Simulation summary

| compound | case | method | remark | initial-state O 1s binding-energy shift (relative to its element's mean in the defect-free film) [eV] | initial-state O 1s binding-energy shift (relative to the same atom without the defect) [eV] |
|---|---|---|---|---|---|
| amorphous oxide of In and Ga in the atomic ratio 1:5 | O atom (bonded to 3 Ga; 3.74 Å from the defect) at interstitial H (charge -1; as a hydroxyl; nearest metals Ga at 2.6 Å, Ga at 2.6 Å, Ga at 2.8 Å, Ga at 2.8 Å and In at 3.0 Å) | r2SCAN | not checked against measurements; a learned potential made the glass; the structure isn't a minimum in HSE06; metals trap two of the electrons, and in HSE06 such forms are almost never as stable as charge +1; includes a lasting rearrangement of the glass; without the cell's charged background, about 0.2 eV higher per unit of positive charge; with the core hole its sign may differ | 0.59 | -0.19 |
| a-InGaZnO (In:Ga:Zn = 1:1:2) | O atom (bonded to 1 In, 1 Ga and 1 Zn; 3.65 Å from the defect) at an O vacancy (charge +2; the missing O was bonded to 1 Ga and 3 Zn; nearest metals Zn at 2.1 Å, Zn at 2.3 Å, Ga at 2.9 Å, Zn at 2.9 Å and Zn at 3.4 Å) | r2SCAN | not checked against measurements; a learned potential made the glass; without the cell's charged background, about 0.2 eV higher per unit of positive charge; with the core hole its sign may differ | -0.42 | 0.09 |